When a surface Pt atom (bonded to 9 Pt, and to W of the adsorbate; level with the adsorbate-free surface's top heavy atom) beside the adsorbed product of the step W(CO)6 → W(CO)5* + CO* on clean Pt(111) surface (adsorption density 0.94 nm⁻²) is calculated with RPBE ΔSCF on r²SCAN+rVV10 geometries (remark: its lab check passed, but had no case like this; the program warned about the relaxation's electronic state; the product may have lower forms), the core-level Pt 4f7/2 binding energy (from the Fermi level, calibrated to one measured line) is 71.26 eV and the core-level Pt 4f7/2 binding-energy shift (relative to the substrate's own line) is 0.20 eV.